First-principles data

transition-state theory on ωB97M-V//r2SCAN+rVV10 gives the reaction O-[C6H11]* + Hf(NMe2)4 → O-Hf(NMe2)3* + [C6H11]NMe2 (Hf(NMe2)4 = tetrakis(dimethylamido)hafnium) at a full inhibitor layer of 3-hexyne (bound by hexyne + H* → C6H11*; 2.5 per nm²) on a-HfO2 slab with 6.7 surface OH per nm² (at a gas pressure of 10 Pa, in a 1.19 nm² simulation cell) (remark: not checked against measurements; an unconfirmed saddle; one patch of a glass that a learned potential made; the separated products may be too high; with estimated vibrations) a log₁₀ of the net reaction rate per surface site (s⁻¹) at 150 °C, side reactions ignored of -12.4, a log₁₀ of the net reaction rate per surface site (s⁻¹) at 250 °C, side reactions ignored of -11.2 and a log₁₀ of the net reaction rate per surface site (s⁻¹) at 350 °C, side reactions ignored of -10.4.
transition-state theory on HSE06-D3(BJ)//r2SCAN+rVV10 gives the reaction O-H* + Si(nBu)(OH)3 → O-Si(nBu)(OH)2* + H2O (Si(nBu)(OH)3 = butyltrihydroxysilane) on a-SiO2 slab with 4.1 surface OH per nm² (at a gas pressure of 10 Pa, in a 1.45 nm² simulation cell) (remark: r2SCAN+rVV10 missed its lab check on sticking probabilities; one patch of a glass that a learned potential made; the slab has a lower form; with estimated vibrations) a log₁₀ of the net reaction rate per surface site (s⁻¹) at 150 °C, side reactions ignored of -2.8, a log₁₀ of the net reaction rate per surface site (s⁻¹) at 250 °C, side reactions ignored of -2.6, a log₁₀ of the net reaction rate per surface site (s⁻¹) at 350 °C, side reactions ignored of -2.8 and a log₁₀ of the net reaction rate per surface site (s⁻¹) at 450 °C, side reactions ignored of -2.9.
transition-state theory on r2SCAN+rVV10 predicts that the reaction SiMe2(NMe2)2 → SiMe2(NMe2)* + NMe2* (SiMe2(NMe2)2 = bis(dimethylamino)dimethylsilane) on clean Ru(0001) surface (at a gas pressure of 10 Pa, in a 1.01 nm² simulation cell) (remark: this method missed its lab check on sticking probabilities; the product can fall back, so it assumes a further step that takes 1 s; with estimated vibrations) has a log₁₀ of the net reaction rate per surface site (s⁻¹) at 150 °C, side reactions ignored of 3.7, a log₁₀ of the net reaction rate per surface site (s⁻¹) at 250 °C, side reactions ignored of 2.9, a log₁₀ of the net reaction rate per surface site (s⁻¹) at 350 °C, side reactions ignored of 2.0 and a log₁₀ of the net reaction rate per surface site (s⁻¹) at 450 °C, side reactions ignored of -0.4.
transition-state theory on rev-vdW-DF2//r2SCAN+rVV10 gives the reaction O-H* + Si3H8 → O-SiH2(SiH3)* + SiH4 on amorphous Al2O3 with 7.2 OH per nm² (1.11 nm² cell, gas at 10 Pa) (remark: this method missed its lab check on sticking probabilities; a higher saddle may lie on the way; includes a surface proton's move; one patch of a glass that a learned potential made; other bonds change too; the slab has a lower form; with estimated vibrations) a log₁₀ of the net reaction rate per surface site (s⁻¹) at 150 °C, side reactions ignored of -6.3, a log₁₀ of the net reaction rate per surface site (s⁻¹) at 250 °C, side reactions ignored of -5.4, a log₁₀ of the net reaction rate per surface site (s⁻¹) at 350 °C, side reactions ignored of -4.8 and a log₁₀ of the net reaction rate per surface site (s⁻¹) at 450 °C, side reactions ignored of -4.3.
transition-state theory on r2SCAN+rVV10 predicts that the reaction HfCl4 → HfCl3* + Cl* (opening one of the surface's Si-N bonds) on amorphous Si3N4 slab terminated by F (4.3 per nm²) and NH (4.3 per nm²) (at a gas pressure of 10 Pa, in a 1.16 nm² simulation cell) (remark: this method missed its lab check on sticking probabilities; its edge-sharing tetrahedra may be unusually reactive; one patch of a glass that a learned potential made; the product can fall back, so it assumes a further step that takes 1 s; the saddle covers only part of the step; the slab has a lower form; with estimated vibrations) has a log₁₀ of the net reaction rate per surface site (s⁻¹) at 150 °C, side reactions ignored of -8.8, a log₁₀ of the net reaction rate per surface site (s⁻¹) at 250 °C, side reactions ignored of -9.8, a log₁₀ of the net reaction rate per surface site (s⁻¹) at 350 °C, side reactions ignored of -10.5 and a log₁₀ of the net reaction rate per surface site (s⁻¹) at 450 °C, side reactions ignored of -11.0.
transition-state theory on optB88-vdW//r2SCAN+rVV10 predicts that the reaction [C4H10O3P]* + Mo(PhEt)2 → [C4H10O3P]Mo(PhEt)* + PhEt (Mo(PhEt)2 = bis(ethylbenzene)molybdenum) at a full inhibitor layer of butylphosphonic acid (bound by BuPO3H2 → PC4H10O3* + ½ H2; 5.4 per nm²), less one molecule per cell, on clean W(110) surface (at a gas pressure of 10 Pa, in a 1.48 nm² simulation cell) (remark: not checked against measurements; from a constrained structure, not a true saddle; the reference layer relaxed to a lower form; with estimated vibrations) has a log₁₀ of the net reaction rate per surface site (s⁻¹) at 150 °C, side reactions ignored of -30.9, a log₁₀ of the net reaction rate per surface site (s⁻¹) at 250 °C, side reactions ignored of -25.6 and a log₁₀ of the net reaction rate per surface site (s⁻¹) at 350 °C, side reactions ignored of -21.9.